Simulation summary

We ran DFT-r2SCAN on the H_i-Sc_Ga associate in GaN (charge +1, atom: N with 1 H at 1.03 Å, 3 Ga at 2.05 to 2.06 Å and 1 Sc at 2.15 Å, 1.0 Å from the defect) and found that its ground-state Bader charge of N is -1.63 e and its Bader charge difference Δq of N (defective minus pristine crystal) is -0.02 e.
We ran r2SCAN on r2SCAN+rVV10 geometries on a surface N atom (bonded to 2 Si, and to Si of the adsorbate; 0.2 Å below the adsorbate-free surface's top heavy atom) beside intact adsorbed SiH2(NHtBu)2 on clean (0001) surface of β-Si3N4 (surface concentration Γ = 0.67 nm⁻²) (remark: the surface is metastable, as it has a lower form; partly dissociated, with a bond stretched by over 18%; at best metastable, as a reacted form is lower) and found that its Bader charge on N in the ground state is -2.30 e and its Q_Bader of N (final state, incl. core-hole charge) is -1.72 e.
When a surface N atom (bonded to H and 3 Ti, and to In of the adsorbate; 0.1 Å above the adsorbate-free surface's top heavy atom) beside the adsorbed product of the step N-H* + InMe3 → N-InMe2* + CH4 on TiN(111), with a full layer of NH in the places of the next N (coverage 1.08 per nm²) is calculated with r2SCAN on r2SCAN+rVV10 geometries (remark: an idealized termination; the product may have lower forms), the Bader charge on N in the ground state is -1.55 e and the Q_Bader of N (final state, incl. core-hole charge) is -1.36 e.